DFT results

| formula | symmetry | system | method | result |
|---|---|---|---|---|
| cubic LaSb | Pm-3m | at the lattice parameters of LaAs | DFT-LDA | density of states within about 0.2 eV of the Fermi energy 0.927 states/eV per atom; ⟨v_F⟩ 3.750 10⁵ m/s |
| monoclinic PtTa₂Te₆ | C2/m | - | rev-vdW-DF2 | density of states within about 0.2 eV of the Fermi energy 0.432 states/eV per atom |
| rhombohedral Al₂VCr₂N₅ | R3m | - | MACE-MPA-0 (machine-learned potential) | V/N 8.6 A^3/atom |
| cubic Co₃Ga | Pm-3m | (001)-plane biaxial strain: +2%, cell clamped out of plane | WC | orbital magnetic moment of the most magnetic element 0.104 μ_B |